Computed values

bare Rh(111) slab, surface Rh atom (bonded to H and 9 Rh, and to Si of the adsorbate; 0.1 Å above the adsorbate-free surface's top heavy atom; one of 2 alike) beside reacted SiH2(NMe2)2 (split into C4H12N2Si (on Rh) and 2 × H (on Rh)), adsorbate coverage of 1.01 per nm²
functional: RPBE ΔSCF on r2SCAN+rVV10 geometries
remark: its lab check passed, but had no case like this; other products may be lower
core-level Rh 3d5/2 binding energy (from the Fermi level, calibrated to one measured line): 307.04 eV
core-level Rh 3d5/2 binding-energy shift (relative to the substrate's own line): -0.18 eV